Relaxed structures from a DFT study of interstitial Mo in Zn2SnO4 (P4122)

They can include metastable forms and reference structures, such as a clean host or a free molecule. Learned potentials proposed many of the starting structures, and made any amorphous part.

A periodic cell (MoO64Sn16Zn32, charge +4, atomic moments summing to 1.9 μB), relaxed in r2SCAN with forces of up to 0.34 eV/Å left:
113
Lattice="6.133 6.133 -8.6148 6.133 -6.133 -8.6148 -6.133 6.133 -8.6148" pbc="T T T"
Zn 4.814 6.106 -23.697
O 4.563 3.184 -21.595
O 4.595 6.002 -21.629
Sn 3.071 4.671 -21.516
Zn 6.161 4.717 -21.547
O 7.743 3.219 -21.448
Zn 4.649 7.55 -20.594
O 2.914 4.592 -19.454
Sn 7.622 3.119 -19.408
O 6.21 4.572 -19.417
O 2.923 1.617 -19.255
O 9.048 1.601 -19.266
O 3.089 7.908 -19.297
O 6.196 1.603 -19.221
Zn 4.566 4.654 -18.331
O 1.566 0.071 -17.255
O 7.673 2.921 -17.284
O 1.554 2.974 -17.288
O 1.564 6.215 -17.325
O 1.578 9.072 -17.336
O 10.693 0.045 -17.156
O 7.643 0.108 -17.228
O 4.65 0.267 -17.173
Sn 9.253 1.446 -17.208
Sn 2.979 1.496 -17.192
Mo 6.113 1.568 -17.167
O 4.551 6.232 -17.164
Sn 3.038 7.584 -17.218
O 4.55 2.975 -17.107
Zn 1.515 4.63 -16.158
Zn 1.568 10.693 -16.158
O 6.103 1.676 -15.172
O 3.191 7.749 -15.159
O -0.067 1.582 -15.106
O 3.224 1.597 -15.127
O 9.337 1.585 -15.144
Zn -1.386 6.153 -15.077
Zn 4.738 6.185 -15.061
O -0.039 7.68 -15.13
Sn -1.393 9.18 -15.052
O 9.407 -1.576 -14.955
O 3.229 -1.526 -14.977
Sn -1.444 3.076 -15.049
Sn 4.625 3.165 -15.01
O -0.085 4.581 -15.021
O 3.149 4.613 -14.966
O 6.038 4.612 -15.008
O -0.02 10.677 -15.006
Zn 4.655 0.075 -14.932
Zn 1.527 1.589 -13.96
Zn 1.548 7.71 -14
Zn 7.749 1.579 -13.936
O 4.599 -2.854 -12.988
O 4.508 3.245 -12.97
Zn 0.001 4.797 -12.985
O 4.527 6.132 -12.973
Sn 3.071 -1.388 -12.901
O 7.702 -0.064 -12.871
O 4.601 -0.03 -12.945
O -1.584 3.242 -12.928
O 7.668 3.236 -12.86
Sn 3.039 4.76 -12.893
Zn 6.1 4.826 -12.899
O -1.568 6.07 -12.947
O 7.666 -2.881 -12.839
Zn 6.127 -1.357 -12.821
O 1.567 -0.027 -12.833
O 1.53 3.271 -12.81
O 1.52 6.114 -12.816
Zn 4.578 1.598 -11.808
Zn -1.609 7.686 -11.838
O -3.269 4.588 -10.908
Sn 7.553 -3.049 -10.756
O 6.179 -1.56 -10.782
O 2.949 -1.55 -10.833
Zn 1.368 0.03 -10.752
Zn 7.478 -0.013 -10.759
Sn 1.502 3.067 -10.762
Sn 7.513 3.099 -10.788
O 2.901 4.617 -10.816
O 6.164 4.606 -10.828
Zn 1.444 6.169 -10.791
O 6.183 -4.548 -10.682
O 2.934 1.583 -10.668
O 6.216 1.559 -10.727
O 0.022 1.652 -10.703
Zn -1.705 3.499 -10.566
O 0.027 4.532 -10.604
Zn 4.591 4.565 -9.673
Zn 4.582 -1.532 -9.644
O 1.563 0.081 -8.671
O 1.583 2.963 -8.684
Zn -0.502 4.719 -8.712
Zn 6.118 -4.743 -8.602
Zn 0.01 1.358 -8.574
Sn 3.077 1.445 -8.59
Zn 6.128 1.405 -8.615
O 4.546 -3.192 -8.51
O 4.571 0.081 -8.544
O 4.556 2.936 -8.514
O -1.556 2.971 -8.539
Zn 1.535 -1.483 -7.491
Zn 1.758 4.537 -7.46
O -0.131 4.648 -6.715
O -0.068 1.619 -6.506
O 3.205 1.595 -6.527
O 3.194 -1.571 -6.386
Sn -1.467 3.071 -6.409
Zn 1.558 1.602 -5.38
Sn 2.999 -1.371 -4.357
O 1.527 0.002 -4.25
Zn -1.538 1.596 -3.215
Zn 1.369 0.027 -2.138

A periodic cell (MoO64Sn16Zn32, charge +2, atomic moments summing to 3.5 μB), relaxed in r2SCAN with forces of up to 0.20 eV/Å left:
113
Lattice="6.133 6.133 -8.6148 6.133 -6.133 -8.6148 -6.133 6.133 -8.6148" pbc="T T T"
Zn 4.739 6.162 -23.695
O 6.082 4.607 -23.617
O 4.572 3.24 -21.585
O 4.581 6.141 -21.58
O 7.728 3.255 -21.494
Sn 3.111 4.764 -21.474
Zn 6.14 4.829 -21.539
O 6.196 1.636 -19.375
Sn 7.603 3.147 -19.445
O 2.908 4.567 -19.443
O 6.191 4.606 -19.437
O 2.91 1.59 -19.302
O 9.07 1.642 -19.328
O 2.897 7.723 -19.305
Zn 4.568 4.637 -18.324
O 7.672 0.223 -17.378
O 1.542 0.05 -17.289
Sn 9.265 1.479 -17.258
Mo 6.102 1.578 -17.265
O 1.538 2.943 -17.32
O 7.705 2.977 -17.339
O 1.529 6.202 -17.284
O 1.541 9.065 -17.311
O 4.569 0.098 -17.196
O 10.698 0.07 -17.182
Sn 2.983 1.455 -17.229
O 4.544 6.215 -17.155
Sn 3.023 7.567 -17.239
O 4.497 2.969 -17.139
Zn 1.525 4.591 -16.172
Zn 1.528 10.707 -16.157
O 3.175 1.599 -15.165
O 9.316 1.609 -15.183
O 3.166 7.717 -15.157
O -0.078 1.586 -15.142
O 6.029 1.598 -15.139
Sn -1.449 3.079 -15.075
Zn -1.382 6.114 -15.069
Zn 4.74 6.159 -15.076
O -0.109 7.684 -15.103
O 3.207 -1.514 -15.008
Zn 4.675 0.052 -15.036
Sn 4.627 3.118 -15.036
O -0.076 4.573 -15.033
O 3.157 4.587 -14.989
O 6.039 4.581 -15.02
Sn -1.398 9.232 -15.038
O 9.38 -1.542 -14.926
Zn 7.694 1.545 -14.003
Zn 1.51 1.6 -14
Zn 1.524 7.724 -14.004
O 4.579 -2.853 -13.024
O 4.583 -0.021 -13.002
O 4.497 3.222 -12.986
O -1.566 3.25 -12.985
Zn -0.023 4.784 -12.979
O -1.601 6.074 -12.964
O 4.546 6.111 -12.997
O 7.693 -2.887 -12.903
Sn 3.057 -1.368 -12.929
Zn 6.106 -1.334 -12.858
O 7.677 -0.064 -12.875
O 1.571 0.006 -12.853
Sn 3.041 4.747 -12.927
Zn 6.074 4.721 -12.901
O 1.513 6.098 -12.877
O 7.678 3.184 -12.848
O 1.504 3.275 -12.842
Zn -1.601 7.716 -11.871
Zn -1.576 1.604 -11.827
Zn 4.555 1.579 -11.834
O 2.944 -1.513 -10.862
O -3.306 4.56 -10.865
O 2.882 4.593 -10.854
Zn 1.439 6.227 -10.876
Sn 7.55 -3.06 -10.782
O 6.182 -1.558 -10.815
Zn 1.367 0.034 -10.763
Zn 7.486 0.01 -10.754
Sn 7.496 3.045 -10.775
Sn 1.427 3.07 -10.802
O 6.125 4.545 -10.822
O 6.177 -4.552 -10.732
O 6.143 1.542 -10.697
O 0.044 1.601 -10.702
O 2.914 1.615 -10.67
O 0.071 4.617 -10.525
Zn 4.578 -1.522 -9.681
Zn -1.789 4.554 -9.731
Zn 4.532 4.569 -9.668
O 1.547 0.094 -8.662
O 1.527 2.972 -8.672
Zn 6.121 -4.734 -8.615
Zn -0.038 1.366 -8.636
Sn 3.063 1.44 -8.612
Zn 6.108 1.39 -8.599
O 4.56 -3.162 -8.536
O 4.538 0.07 -8.507
O 4.532 2.934 -8.496
O -1.625 2.953 -8.532
Zn 0.485 4.78 -8.51
Zn 1.54 -1.5 -7.51
Zn 1.675 3.512 -6.667
O -0.053 4.537 -6.612
O -0.051 1.648 -6.512
O 3.027 1.776 -6.535
Sn -1.524 3.071 -6.458
O 3.188 -1.547 -6.372
Zn 1.464 1.427 -5.241
Sn 3.031 -1.453 -4.309
O 1.508 -0.122 -4.196
Zn -1.552 1.599 -3.26
Zn 1.295 -0.02 -2.124

A periodic cell (MoO64Sn16Zn32, charge +6), relaxed in r2SCAN with forces of up to 0.16 eV/Å left:
113
Lattice="6.133 6.133 -8.6148 6.133 -6.133 -8.6148 -6.133 6.133 -8.6148" pbc="T T T"
O 5.99 4.625 -23.609
Zn 4.704 6.161 -23.518
O 4.503 3.215 -21.568
Zn 6.073 4.757 -21.486
O 4.499 6.067 -21.503
O 7.659 3.189 -21.377
Zn 4.515 7.702 -20.421
O 2.868 4.557 -19.421
O 6.14 4.566 -19.379
Sn 7.547 3.148 -19.337
O 2.87 7.734 -19.276
O 2.869 1.609 -19.209
O 8.815 1.495 -19.135
O 6.058 1.601 -19.059
Zn 4.508 4.664 -18.329
O 1.498 0.081 -17.25
O 4.619 0.14 -17.274
O 1.448 2.956 -17.271
O 1.512 6.206 -17.271
O 1.546 9.092 -17.274
Mo 6.025 1.271 -17.19
Sn 2.889 1.514 -17.162
O 7.493 2.858 -17.226
O 4.525 6.222 -17.151
Sn 2.993 7.575 -17.214
O 7.451 0.16 -17.068
Zn -0.059 1.37 -17.111
Sn 9.158 1.539 -17.103
O 4.598 2.84 -17.12
Zn 1.459 4.649 -16.127
Zn 1.465 10.7 -16.113
O 6.039 1.607 -15.288
O 5.947 -1.42 -15.066
O 9.3 1.538 -15.101
O -0.13 1.561 -15.087
O 3.195 1.582 -15.142
Zn 4.688 6.175 -15.122
O -0.074 7.725 -15.089
O 3.199 7.743 -15.146
O 9.303 -1.556 -14.956
O 3.113 -1.483 -14.966
Sn -1.46 3.106 -15.019
Sn 4.603 3.149 -15.039
O -0.1 4.587 -14.965
O 3.151 4.611 -14.988
O 5.985 4.605 -14.974
Zn -1.376 6.162 -15.034
Sn -1.446 9.209 -15.026
Zn 4.561 0.05 -14.84
Zn 1.548 7.723 -14.001
Zn 1.456 1.554 -13.892
Zn 7.742 1.566 -13.848
O 4.535 -2.796 -13.055
O -1.63 3.224 -12.961
O 4.491 3.206 -12.998
Sn 2.993 -1.423 -12.854
Sn 9.135 -1.433 -12.871
Zn 6.045 -1.312 -12.871
O 4.471 -0.005 -12.879
Sn 2.99 4.683 -12.926
Zn 6.099 4.689 -12.885
Zn -0.057 4.75 -12.901
O -1.615 6.08 -12.915
O 1.526 6.089 -12.884
O 7.645 -2.949 -12.806
O 1.496 -0.062 -12.806
O 7.622 -0.069 -12.85
O 1.523 3.219 -12.792
O 7.637 3.217 -12.805
O 4.525 6.07 -12.758
Zn -1.753 7.708 -11.891
Zn 4.507 1.592 -11.748
Zn 1.369 6.14 -10.912
Zn 4.41 6.637 -10.863
O 2.888 -1.576 -10.773
O 6.134 -1.544 -10.799
O -3.263 4.576 -10.831
O 2.904 4.61 -10.821
O 6.134 4.602 -10.776
O 0.075 4.652 -10.751
Sn 7.498 -3.015 -10.727
Zn 1.309 0.046 -10.738
Zn 7.438 0.034 -10.736
O 0.006 1.62 -10.7
O 6.128 1.597 -10.665
Sn 1.403 3.088 -10.714
Sn 7.506 3.075 -10.716
O 2.863 1.605 -10.623
Zn -1.607 4.375 -9.842
Zn 4.556 -1.517 -9.652
Zn 4.554 4.351 -9.63
O 4.451 6.26 -8.851
Zn -0.073 1.397 -8.656
O 1.467 0.083 -8.61
Sn 3.017 1.396 -8.567
Zn 6.085 1.372 -8.57
O 1.514 2.917 -8.63
O 4.507 -3.196 -8.486
O 4.52 0.048 -8.5
O -1.588 2.92 -8.535
O 4.506 2.875 -8.46
Zn 1.49 -1.472 -7.444
Zn 1.501 4.387 -7.34
O 3.217 1.571 -6.509
Sn -1.537 3.185 -6.512
O 3.138 -1.602 -6.35
O -0.17 1.636 -6.184
Zn 1.692 1.533 -5.377
Sn 3.01 -1.429 -4.295
O 1.502 -0.053 -4.223
Zn -0.592 1.701 -4.164
O 0.009 1.551 -2.248
Zn 1.405 -0.012 -2.114

A periodic cell (MoO64Sn16Zn32, charge +3, atomic moments summing to 2.8 μB), relaxed in r2SCAN with forces of up to 0.21 eV/Å left:
113
Lattice="6.133 6.133 -8.6148 6.133 -6.133 -8.6148 -6.133 6.133 -8.6148" pbc="T T T"
Zn 4.808 6.112 -23.699
O 4.558 3.181 -21.596
O 4.591 6.005 -21.631
O 7.742 3.225 -21.453
Sn 3.069 4.672 -21.519
Zn 6.158 4.718 -21.543
Zn 4.647 7.557 -20.595
O 2.916 4.588 -19.456
Sn 7.612 3.113 -19.399
O 6.203 4.58 -19.422
O 2.926 1.612 -19.254
O 6.209 1.594 -19.287
O 9.066 1.599 -19.281
O 3.083 7.909 -19.294
Zn 4.568 4.628 -18.32
O 1.545 0.074 -17.258
O 1.546 2.973 -17.294
O 7.729 2.955 -17.298
O 1.567 6.209 -17.324
O 1.579 9.071 -17.332
O 7.665 0.106 -17.244
O 10.698 0.053 -17.15
Sn 2.98 1.485 -17.177
Sn 9.255 1.456 -17.22
Mo 6.136 1.576 -17.175
O 4.557 6.225 -17.17
Sn 3.044 7.576 -17.218
O 4.576 0.236 -17.059
O 4.547 2.969 -17.11
Zn 1.53 4.617 -16.155
O 3.194 7.749 -15.161
O -0.077 1.583 -15.092
O 3.169 1.641 -15.109
O 6.049 1.634 -15.078
O 9.331 1.596 -15.146
Zn -1.386 6.149 -15.076
Zn 4.742 6.168 -15.069
O -0.04 7.68 -15.132
Sn -1.393 9.182 -15.055
O 9.406 -1.575 -14.962
O 3.23 -1.542 -14.976
Sn -1.444 3.08 -15.046
Sn 4.637 3.14 -15.007
O -0.078 4.58 -15.023
O 3.164 4.617 -14.964
O 6.045 4.603 -15.007
O -0.021 10.678 -15.008
Zn 4.674 0.097 -14.946
Zn 1.521 1.599 -13.956
Zn 7.712 1.58 -13.959
Zn 1.551 7.72 -13.998
O 4.603 -2.859 -12.989
O 4.506 3.256 -12.955
Zn 0.002 4.802 -12.986
O -1.57 6.07 -12.952
O 4.535 6.135 -12.976
Sn 3.068 -1.383 -12.909
O 7.704 -0.064 -12.868
O 4.595 -0.033 -12.946
O -1.583 3.245 -12.926
O 7.671 3.236 -12.859
Sn 3.041 4.77 -12.894
Zn 6.102 4.827 -12.902
O 7.668 -2.888 -12.846
Zn 6.124 -1.355 -12.834
O 1.559 -0.023 -12.833
O 1.522 3.283 -12.803
O 1.52 6.118 -12.828
Zn 4.576 1.595 -11.822
Zn -1.581 7.681 -11.822
O -3.267 4.584 -10.902
Sn 7.556 -3.053 -10.758
O 6.18 -1.563 -10.788
O 2.945 -1.547 -10.844
Zn 1.367 0.025 -10.754
Zn 7.479 -0.017 -10.762
Sn 1.494 3.073 -10.754
Sn 7.509 3.099 -10.79
O 2.895 4.621 -10.818
O 6.162 4.605 -10.825
Zn 1.432 6.187 -10.791
O 6.188 -4.55 -10.688
O 2.934 1.586 -10.672
O 6.215 1.557 -10.728
O 0.02 1.653 -10.704
O 0.02 4.534 -10.594
Zn -1.699 3.498 -10.55
Zn 4.576 -1.539 -9.656
Zn 4.583 4.584 -9.673
O 1.564 0.078 -8.672
O 1.595 2.952 -8.682
Zn -0.533 4.778 -8.709
Zn 6.12 -4.734 -8.598
Zn 0.014 1.358 -8.575
Sn 3.08 1.438 -8.594
Zn 6.131 1.399 -8.616
O 4.568 -3.189 -8.507
O 4.575 0.075 -8.548
O 4.56 2.938 -8.52
O -1.555 2.966 -8.542
Zn 1.537 -1.502 -7.503
Zn -4.556 4.575 -7.54
Zn 1.757 4.554 -7.485
O -0.102 4.615 -6.706
O -0.069 1.603 -6.509
O 3.21 1.592 -6.529
O 3.196 -1.567 -6.384
Sn -1.453 3.068 -6.415
Zn 1.557 1.597 -5.386
Sn 3 -1.373 -4.352
O 1.531 0.002 -4.248
Zn -1.536 1.595 -3.215
Zn 1.373 0.026 -2.132

A periodic cell (MoO64Sn16Zn32, charge +5, atomic moments summing to 0.9 μB), relaxed in r2SCAN with forces of up to 0.15 eV/Å left:
113
Lattice="6.133 6.133 -8.6148 6.133 -6.133 -8.6148 -6.133 6.133 -8.6148" pbc="T T T"
O 5.995 4.618 -23.605
Zn 4.722 6.163 -23.503
O 4.502 3.212 -21.569
Zn 6.075 4.747 -21.475
O 4.506 6.062 -21.489
O 7.664 3.198 -21.388
Zn 4.516 7.709 -20.417
O 2.869 4.557 -19.425
O 6.154 4.562 -19.371
Sn 7.569 3.141 -19.345
O 2.867 7.726 -19.276
O 2.849 1.599 -19.235
O 8.826 1.492 -19.147
O 6.043 1.633 -19.09
Zn 4.514 4.646 -18.32
O 1.479 0.071 -17.258
O 4.567 0.139 -17.286
O 1.461 2.935 -17.27
O 1.512 6.202 -17.27
O 1.538 9.085 -17.277
Mo 6.041 1.364 -17.189
Sn 2.915 1.467 -17.178
O 7.556 2.885 -17.231
O 4.524 6.224 -17.154
Sn 2.992 7.577 -17.214
Zn -0.048 1.383 -17.1
Sn 9.147 1.484 -17.094
O 4.535 2.874 -17.113
O 7.513 0.15 -17.032
Zn 1.463 4.635 -16.133
Zn 7.617 4.646 -16.063
Zn 1.462 10.7 -16.12
O 6.049 1.634 -15.255
O 5.956 -1.443 -15.055
O 9.325 1.535 -15.082
O -0.122 1.565 -15.076
O 3.183 1.576 -15.133
Zn 4.682 6.164 -15.125
O -0.078 7.723 -15.089
O 3.191 7.739 -15.145
O 9.307 -1.553 -14.959
O 3.111 -1.492 -14.977
Sn -1.466 3.101 -15.023
Sn 4.578 3.139 -15.03
O -0.101 4.583 -14.969
O 3.139 4.619 -14.97
O 5.971 4.597 -14.979
Zn -1.381 6.157 -15.032
Sn -1.453 9.21 -15.025
Zn 4.586 0.041 -14.903
Zn 1.539 7.718 -13.991
Zn 1.479 1.556 -13.905
Zn 7.721 1.565 -13.884
O 4.53 -2.799 -13.056
O -1.626 3.225 -12.962
O 4.48 3.214 -12.987
Sn 2.999 -1.412 -12.871
Sn 9.135 -1.433 -12.877
Zn 6.051 -1.311 -12.887
O 7.626 -0.063 -12.852
O 4.479 0 -12.911
Sn 2.979 4.694 -12.907
Zn 6.097 4.681 -12.893
Zn -0.06 4.751 -12.89
O -1.618 6.083 -12.917
O 1.514 6.096 -12.855
O 7.644 -2.946 -12.807
O 1.495 -0.06 -12.809
O 1.52 3.218 -12.789
O 7.641 3.211 -12.809
O 4.523 6.067 -12.755
Zn -1.735 7.707 -11.867
Zn 4.507 1.587 -11.759
Zn 1.337 6.147 -10.855
Zn 4.409 6.644 -10.86
O 2.9 -1.566 -10.789
O 6.138 -1.551 -10.8
O -3.263 4.572 -10.827
O 0.06 4.642 -10.751
O 2.9 4.606 -10.807
O 6.134 4.59 -10.785
Sn 7.505 -3.025 -10.723
Zn 1.312 0.041 -10.738
Zn 7.44 0.029 -10.74
O 0.01 1.611 -10.699
O 6.128 1.593 -10.669
Sn 1.395 3.091 -10.711
Sn 7.511 3.071 -10.722
O 2.863 1.604 -10.624
Zn -1.611 4.491 -9.755
Zn 4.557 -1.534 -9.647
Zn 4.557 4.352 -9.631
O 4.482 6.249 -8.854
Zn -0.076 1.404 -8.658
O 1.464 0.084 -8.603
Sn 3.013 1.399 -8.567
Zn 6.081 1.364 -8.572
O 1.513 2.919 -8.628
O 4.501 -3.219 -8.486
O 4.515 0.044 -8.503
O -1.593 2.924 -8.535
O 4.508 2.872 -8.461
Zn 1.503 4.473 -7.403
O 3.216 1.567 -6.51
Sn -1.534 3.178 -6.512
O 3.137 -1.599 -6.347
O -0.175 1.623 -6.181
Zn 1.691 1.536 -5.376
Sn 3.014 -1.431 -4.287
O 1.498 -0.061 -4.234
Zn -0.599 1.698 -4.167
O 0.006 1.552 -2.264
Zn 1.393 -0.016 -2.122

A periodic cell (MoO160Sn40Zn80, charge +4, atomic moments summing to 1.9 μB), relaxed in r2SCAN:
281
Lattice="6.133 12.266 -8.6148 6.133 12.266 8.6148 12.266 -6.133 -8.6148" pbc="T T T"
Zn 17.029 6.133 -15.081
O 18.345 7.712 -15.144
O 16.831 3.215 -13.013
O 16.84 6.082 -12.987
O 16.803 9.342 -13.002
Sn 15.34 4.708 -12.93
O 13.828 6.086 -12.855
Zn 18.393 10.9 -12.921
O 19.975 9.345 -12.836
O 13.807 9.38 -12.832
Zn 16.865 7.687 -11.859
O 15.194 4.569 -10.86
Zn 13.65 0.024 -10.778
Sn 13.706 3.077 -10.773
O 12.322 4.585 -10.837
Zn 13.651 6.124 -10.774
Sn 13.776 9.178 -10.787
Sn 19.834 9.198 -10.761
O 15.181 10.726 -10.85
O 18.46 10.698 -10.834
Zn 19.773 12.27 -10.76
O 12.329 1.583 -10.716
O 15.2 1.589 -10.691
O 15.207 7.702 -10.68
O 18.458 7.701 -10.711
O 12.279 7.782 -10.724
O 18.452 13.838 -10.701
O 21.331 13.842 -10.692
Zn 10.591 9.577 -10.596
O 12.308 10.651 -10.626
Zn 10.703 4.569 -9.71
Zn 16.84 4.575 -9.703
Zn 16.879 10.678 -9.697
O 13.835 0.082 -8.682
O 13.846 2.944 -8.705
O 13.835 6.204 -8.685
O 7.726 9.053 -8.73
O 13.853 9.086 -8.704
Zn 11.761 10.832 -8.741
O 7.707 12.318 -8.662
O 19.977 12.318 -8.669
O 13.783 12.355 -8.651
O 19.981 15.186 -8.705
Zn 12.229 -4.751 -8.629
O 10.707 0.068 -8.562
Zn 12.268 1.394 -8.622
Sn 15.336 1.453 -8.622
O 10.694 6.207 -8.573
O 16.84 6.187 -8.558
Sn 9.176 7.544 -8.609
Zn 12.281 7.456 -8.595
Zn 18.411 7.497 -8.614
Sn 15.353 7.555 -8.6
O 10.716 9.08 -8.556
O 16.841 12.29 -8.563
O 10.794 12.52 -8.588
Zn 18.433 13.632 -8.611
Sn 15.412 13.687 -8.637
Sn 21.477 13.698 -8.622
Mo 12.265 13.807 -8.58
O 10.685 2.94 -8.543
O 16.811 9.066 -8.519
O 16.814 15.203 -8.548
Zn 7.684 4.564 -7.551
Zn 19.971 16.833 -7.555
Zn 13.783 -1.499 -7.54
Zn 13.833 4.569 -7.54
Zn 7.681 10.687 -7.549
Zn 14.029 10.656 -7.476
Zn 19.979 10.703 -7.538
O 12.135 10.76 -6.75
O 9.324 7.733 -6.556
O 15.465 13.829 -6.579
O 21.616 13.842 -6.552
O 12.25 13.912 -6.587
O 9.34 -4.549 -6.538
Sn 10.826 -3.058 -6.465
Zn 10.898 0.016 -6.47
O 9.349 1.587 -6.546
O 12.211 1.58 -6.521
O 15.476 1.586 -6.548
Sn 10.84 3.08 -6.476
Zn 10.901 6.132 -6.47
Zn 17.023 6.125 -6.46
O 6.08 7.701 -6.53
O 12.214 7.732 -6.519
O 15.463 7.737 -6.54
O 18.349 7.681 -6.521
Sn 4.702 9.204 -6.469
O 9.371 13.834 -6.538
O 18.346 13.826 -6.529
Sn 16.974 15.322 -6.474
Zn 17.033 18.371 -6.506
O 9.325 -1.569 -6.381
O 12.194 -1.556 -6.393
O 6.082 4.567 -6.409
O 9.343 4.578 -6.399
O 12.21 4.585 -6.42
O 15.474 4.568 -6.382
Sn 10.808 9.174 -6.422
Sn 17.004 9.182 -6.443
O 6.088 10.698 -6.409
O 9.369 10.713 -6.38
O 18.365 10.687 -6.396
Zn 17.078 12.257 -6.44
Sn 10.767 15.41 -6.412
O 12.189 16.843 -6.401
O 15.45 16.785 -6.398
O 18.346 16.813 -6.432
O 21.61 16.828 -6.383
O 15.539 10.706 -6.347
Zn 10.793 12.32 -6.318
Zn 7.705 1.566 -5.423
Zn 13.827 1.573 -5.392
Zn 7.658 7.696 -5.372
Zn 13.835 7.692 -5.359
Zn 7.649 13.838 -5.357
Zn 19.976 13.821 -5.395
Zn 19.969 19.947 -5.396
Zn 13.909 13.82 -5.338
Zn 6.156 -1.363 -4.407
O 10.689 -0.041 -4.36
O 4.57 3.199 -4.377
O 10.688 3.227 -4.402
O 16.823 3.214 -4.394
O 4.578 6.072 -4.355
O 10.706 6.106 -4.383
O 16.823 6.084 -4.366
O 16.821 9.334 -4.378
O 10.746 9.389 -4.387
O 16.829 12.211 -4.357
O 16.801 15.436 -4.412
O 10.669 15.468 -4.375
O 16.85 18.238 -4.444
O 10.695 18.341 -4.361
Sn 9.211 -1.423 -4.331
Sn 9.214 4.728 -4.337
Sn 15.328 4.704 -4.311
Zn 6.133 4.768 -4.325
Zn 12.272 4.761 -4.312
O 7.7 6.076 -4.251
O 13.829 6.082 -4.254
Sn 9.189 10.835 -4.284
Sn 15.346 10.83 -4.279
Zn 6.129 10.891 -4.31
Zn 18.407 10.898 -4.301
O 7.709 12.214 -4.257
O 10.722 12.21 -4.338
O 13.805 12.178 -4.297
O 19.971 12.213 -4.256
Sn 15.315 16.919 -4.328
Sn 9.176 16.993 -4.277
Zn 12.252 17.039 -4.291
Zn 18.434 16.96 -4.341
O 7.681 -0.052 -4.24
O 13.816 -0.038 -4.246
O 7.726 3.202 -4.249
O 13.839 3.213 -4.229
O 7.735 9.336 -4.225
O 19.985 9.344 -4.22
O 13.807 9.377 -4.236
Zn 12.251 10.892 -4.175
O 13.818 15.455 -4.232
O 19.978 15.477 -4.233
O 13.851 18.337 -4.242
Zn 16.914 19.774 -3.396
Zn 4.518 1.552 -3.255
Zn 10.754 1.583 -3.262
Zn 4.577 7.705 -3.242
Zn 10.716 7.687 -3.209
Zn 16.841 7.682 -3.22
Zn 10.706 13.845 -3.177
Zn 16.851 13.818 -3.217
Zn 10.698 19.971 -3.243
O 15.18 16.831 -2.256
Zn 7.592 0.016 -2.224
Sn 7.631 3.109 -2.217
Sn 13.706 3.067 -2.159
O 6.217 4.545 -2.2
O 2.934 4.556 -2.238
O 9.09 4.566 -2.249
O 12.332 4.57 -2.22
O 15.188 4.563 -2.241
Zn 13.649 6.133 -2.153
Zn 7.517 6.155 -2.166
Sn 19.819 9.222 -2.161
O 6.198 10.703 -2.218
O 9.072 10.686 -2.232
O 12.335 10.702 -2.152
O 15.185 10.696 -2.225
O 18.457 10.72 -2.208
O 9.056 16.823 -2.224
O 12.306 16.806 -2.218
Zn 13.609 18.359 -2.165
Sn 13.648 21.473 -2.188
O 9.048 1.58 -2.072
O 6.195 7.699 -2.105
O 9.065 7.714 -2.073
O 12.328 7.702 -2.1
O 15.194 7.718 -2.069
O 18.466 7.707 -2.087
Sn 7.566 9.203 -2.15
Sn 13.705 9.194 -2.14
Zn 7.507 12.267 -2.143
Zn 13.66 12.264 -2.125
O 9.057 13.84 -2.066
O 12.334 13.814 -2.101
O 15.187 13.837 -2.078
Sn 13.694 15.32 -2.148
O 12.347 19.939 -2.124
O 15.358 20.145 -2.072
O 2.934 1.597 -2.04
O 6.201 1.58 -2.014
Zn 10.745 4.599 -1.086
Zn 16.82 4.581 -1.08
Zn 4.574 4.653 -1.125
Zn 16.846 10.716 -1.069
Zn 10.699 16.833 -1.063
Zn 10.7 10.707 -1.041
O 7.677 2.894 -0.082
O 1.566 2.972 -0.075
O 7.701 6.194 -0.067
O 13.824 6.195 -0.052
O 7.71 9.057 -0.083
O 13.836 9.052 -0.074
O 7.707 12.319 -0.055
O 7.708 15.188 -0.079
O 13.845 15.191 -0.086
O 13.83 18.448 -0.105
Sn 2.974 1.481 0.017
Zn 6.127 7.525 -0.002
Zn 12.269 7.515 0.002
Sn 9.2 7.575 0
Sn 15.325 7.566 0.006
O 13.837 12.332 -0.04
Zn 12.268 13.641 0.004
Sn 9.199 13.702 0.007
Sn 15.338 13.702 -0.002
O 10.71 18.456 0.048
Zn 12.255 19.778 -0.007
O 4.574 2.942 0.099
O 4.565 6.197 0.061
O 10.697 6.197 0.052
O 16.827 6.192 0.056
O 4.565 9.068 0.079
O 10.692 9.052 0.092
O 16.817 9.064 0.084
O 10.701 12.33 0.059
O 10.694 15.186 0.088
O 10.703 21.326 0.072
Zn 7.679 4.653 1.114
Zn 7.676 10.703 1.061
Zn 13.824 10.702 1.057
O 6.073 7.7 2.095
O 9.342 7.703 2.082
O 12.199 7.695 2.13
Zn 10.889 12.272 2.135
O 9.351 13.834 2.082
O 12.21 13.823 2.108
Zn 10.89 18.401 2.149
Zn 4.731 6.173 2.166
Sn 4.704 9.212 2.15
Sn 10.827 9.185 2.155
O 6.082 10.703 2.211
O 9.347 10.676 2.225
O 12.194 10.691 2.187
Sn 10.841 15.33 2.156
O 9.354 16.816 2.242
O 3.161 4.578 2.252
Zn 7.684 7.685 3.221
Zn 7.695 13.852 3.216
Sn 9.143 10.87 4.25
O 10.698 9.355 4.295
Zn 6.111 10.909 4.302
O 10.716 12.181 4.281
Sn 9.205 16.973 4.303
O 7.695 9.339 4.363
O 7.679 12.245 4.363
O 9.023 10.684 6.318
O 6.177 10.72 6.405
Zn 7.501 12.275 6.455
